layered hexagonal (held flat) AlN with Zn on 8.33% of the cation sites and Hf on 8.33% of the cation sites, clamped to the wurtzite phase's (0001) plane at -1% biaxial strain, one quasi-random Al40Zn4Hf4N48 cell by DFT (r2SCAN) (remark: not checked against measurements) -> total energy relative to the wurtzite-structure film 432.8 meV per formula unit
layered hexagonal (held flat) AlN with Ca on 16.7% of the cation sites and Si on 16.7% of the cation sites, clamped to the wurtzite phase's (0001) plane at +3% biaxial strain, one quasi-random Al32Ca8Si8N48 cell by DFT-PBEsol (remark: not checked against measurements) -> total energy relative to the wurtzite-structure film 264.1 meV per formula unit
layered hexagonal (held flat) GaN with Ca on 16.7% of the cation sites and Zr on 16.7% of the cation sites, clamped to the wurtzite phase's (0001) plane at 0% biaxial strain, one quasi-random Ga32Ca8Zr8N48 cell by DFT-PBEsol (remark: not checked against measurements) -> total energy relative to the wurtzite-structure film 302.4 meV per formula unit
layered hexagonal (held flat) AlN with Y on 33.3% of the cation sites, clamped to the wurtzite phase's (0001) plane at -3% biaxial strain, one quasi-random Al32Y16N48 cell by r2SCAN+rVV10 (remark: not checked against measurements) -> total energy relative to the wurtzite-structure film 478.4 meV per formula unit